First-principles data

bare W(110), reaction Hf(NMe2)4 → C8H23HfN4* + H* (by C-H scission; Hf(NMe2)4 = tetrakis(dimethylamido)hafnium) at a full inhibitor layer of 3-hexyne (bound by hexyne → C6H9* + ½ H2; 3.4 per nm²), 1.48 nm² cell; r2SCAN+rVV10 (remark: not checked against measurements; a product has no bond to the surface, and might desorb); reaction energy to the adsorbed products, relative to the separated reactants: 0.12 eV
RuH(PF$_2$)(PF$_3$)$_2$* → RuH(PF$_2$)(PF$_3$)* + PF$_3$* on Ru(0001); optB88-vdW//rev-vdW-DF2 (remark: this method puts whole depositions too far uphill); reaction energy at infinite separation of the adsorbed species: -0.01 eV
CCHCHC(a) → CHCHC(a) + C(a) on the iridium (111) surface; r2SCAN+rVV10//rev-vdW-DF2 (remark: not checked against measurements); reaction energy at infinite separation of the adsorbed species: 0.42 eV
reaction MoCpCl2* → MoCl2* + (Cp)* on Mo(110); RPBE//rev-vdW-DF2 (remark: this method puts whole depositions too far uphill); reaction energy at infinite separation of the adsorbed species: -0.43 eV
a-SiO$_2$ slab with 4.1 surface OH per nm², reaction Ru(C6H6)(chd) → Ru(C6H6)* + chd (with further changes of bonds; Ru(C6H6)(chd) = (benzene)(1,3-cyclohexadiene)ruthenium), lateral cell area: 1.45 nm²; HSE06-D3(BJ)//r2SCAN+rVV10 (remark: not checked against measurements; one patch of a glass that a learned potential made; the slab has a lower form); reaction energy from the separated reactants to the separated products, with the surface annealed: 1.11 eV
surface step MoF6* + SiI3* → MoF5* + SiFI3* on the silicon-terminated (112) face of tetragonal MoSi2; RPBE//rev-vdW-DF2 (remark: this method puts whole depositions too far uphill; an adsorbate has partly split); reaction energy at infinite separation of the adsorbed species: -0.39 eV
amorphous HfO2 with 6.7 OH per nm², reaction [C4H4N]* + HfCl4 → Cl* + [C4H4N]HfCl3 at a full inhibitor layer of pyrrole (bound by pyrrole + OH* → C4H4N* + H2O; 3.3 per nm²), less one molecule per cell,, 1.19 nm² cell; HSE06-D3(BJ)//r2SCAN+rVV10 (remark: not checked against measurements; in the adsorbed product the ligand only bridges to the surface; one patch of a glass that a learned potential made); reaction energy to the adsorbed products, relative to the separated reactants: -1.20 eV
elementary step Al(CH$_3$)$_2$Br* → Al(CH$_3$)Br* + CH$_3$* on Al$_3$Sc(111) with mixed Al/Sc termination; rev-vdW-DF2 (remark: this method puts whole depositions too far uphill); reaction energy at infinite separation of the adsorbed species: -0.15 eV